| Crystal | Symmetry | Case | Functional | Remark | Vertical PL energy, conduction band electron captured by the defect at q = +3 [eV] | Vertical photoionization energy for electron emission from charge state +2 [eV] |
|---|---|---|---|---|---|---|
| monoclinic HfO2 | P21/c | Ti on Hf's site next to interstitial N, net spin 0 μB at charge +3 and 1 μB at charge +2, in a metastable form at charge +3 | DD-r²SCAN | such values missed their lab check | 3.54 | 6.44 |